Calculated properties

GdCo2Ge2 (I4/mmm), +4.5% [001]/[100] shear strain by MACE-MPA-0 (machine-learned potential) → E_strain 8.195 meV/atom, stress in shear 3.602 GPa
CaRhCoP2 (I-4m2), +0.75% biaxial strain in the (100) plane by PET-OMat-S (machine-learned potential) → E_strain 1.144 meV/atom, mean in-plane stress (negative in compression) 1.539 GPa
Ir3Fe3Cu2 (Cmmm), ε_biax = -1.2% in the (001) plane by PET-OMat-S (machine-learned potential) → E_strain 3.376 meV/atom, mean in-plane stress (negative in compression) -3.595 GPa
CsRbV2N4 (F-43m), -3.6% biaxial strain in the (001) plane, other dimensions held by DFT-PBEsol → E_strain 37.19 meV/atom, mean in-plane stress (negative in compression) -10.15 GPa
Zr3SSe3Te2 (P3m1), +2.4% biaxial strain in the (0001) plane by r2SCAN+D3(BJ) → E_strain 9.909 meV/atom, mean in-plane stress (negative in compression) 2.428 GPa
MgHg5Te6 (P3m1), +1.5% uniaxial strain along [11-20] by DFT-r2SCAN → E_strain 0.793 meV/atom, uniaxial stress (+ tensile, − compressive) 0.511 GPa
CaCuO2 (Cmmm), uniaxial [001] strain of +1.5%, laterally clamped by DFT-HSE06 → E_strain 1.631 meV/atom, uniaxial stress (+ tensile, − compressive) 2.895 GPa
Cd3CaO4 (Cmmm), ε_biax = +1% in the (001) plane, all other strains zero by optB88-vdW → E_strain 2.561 meV/atom, mean in-plane stress (negative in compression) 2.893 GPa
cubic perovskite TlNiF3 (Pm-3m), ε_biax = -1% in the (110) plane by DFT-PBEsol → E_strain 1.223 meV/atom, mean in-plane stress (negative in compression) -1.501 GPa
Zn2Hg2SSe3 (P3m1), ε_biax = +1.6% in the (0001) plane by DFT (LDA) → E_strain 3.718 meV/atom, mean in-plane stress (negative in compression) 1.591 GPa
SrSi2-type barium silicide, ε_biax = +2.4% in the (001) plane by PET-OMat-S (machine-learned potential) → E_strain 6.579 meV/atom, mean in-plane stress (negative in compression) 1.662 GPa
Au2ZnSiSe4 (Pmn21), uniaxially strained by -2% along [001] by DFT-PBEsol → E_strain 1.595 meV/atom, uniaxial stress (+ tensile, − compressive) -1.086 GPa
ZrTa3C4 (C2/m), +1.6% uniaxial strain along [100] by PET-OMAD-S (machine-learned potential) → E_strain 2.773 meV/atom, uniaxial stress (+ tensile, − compressive) 4.981 GPa
PbSnS2 (Amm2), +1% biaxial strain in the (001) plane by DFT (LDA) → E_strain 2.008 meV/atom, mean in-plane stress (negative in compression) 1.408 GPa
Sn2PtS6 (C2/m), -1% biaxial strain in the (001) plane by rev-vdW-DF2 → E_strain 1.342 meV/atom, mean in-plane stress (negative in compression) -0.881 GPa
C5FeO5 (C2/c), ε_biax = +2% in the (001) plane by rVV10 → E_strain 0.569 meV/atom, mean in-plane stress (negative in compression) 0.274 GPa
Nb3Si2 (P4/mbm), -3% biaxial strain in the (110) plane, other dimensions held by PET-OMat-S (machine-learned potential) → E_strain 41.57 meV/atom, mean in-plane stress (negative in compression) -14.83 GPa
CsCl-type MnPd, ε_biax = +1.2% in the (001) plane by DFT-r2SCAN (remark: not the ground state; doubtful) → E_strain -6.764 meV/atom
Mo (Im-3m), +2.4% uniaxial strain along [001] by SG4 (remark: doubtful) → E_strain 11.33 meV/atom
Zr3NiO (Cmcm), -2% biaxial strain in the (001) plane by PET-MAD-S 1.6 (machine-learned potential) → E_strain 10.89 meV/atom, mean in-plane stress (negative in compression) -5.535 GPa
PbSnSeTe (Pmm2), -1.2% biaxial strain in the (001) plane by SOGGA → E_strain 2.550 meV/atom, mean in-plane stress (negative in compression) -1.213 GPa
Nb3HfO8 (Pmmm), uniaxially strained by -2% along [100] by PET-OMAD-S (machine-learned potential) → E_strain 3.429 meV/atom, uniaxial stress (+ tensile, − compressive) -4.686 GPa
D019 Fe3Ga (P63/mmc), -2% uniaxial strain along [0001] by DFT-PBEsol → E_strain 3.904 meV/atom, uniaxial stress (+ tensile, − compressive) -5.348 GPa
Zr2IrRu3 (R-3m), ε_biax = +0.75% in the (0001) plane by DFT-r2SCAN → E_strain 2.184 meV/atom, mean in-plane stress (negative in compression) 2.917 GPa